Calculated properties

Task: estimate the HSE06 hybrid DFT result for a Sr dopant on a Ga site in monoclinic Ga2O3 (octahedrally coordinated Ga site, q = -1).
Answer: distance between Sr and its nearest O neighbour 2.25 Å, radial force constant of the shortest Sr–O pair 8.1 eV/Å², Sr–O distance (2nd to 3rd nearest O atoms) 2.29 Å, Sr–O stretching force constant for the 2nd to 3rd nearest O atoms 6.9 eV/Å², strontium–oxygen separation for the 4th to 6th closest neighbouring oxygen atoms 2.40 Å and Sr–O stretching force constant for the 4th to 6th nearest O atoms 4.0 eV/Å²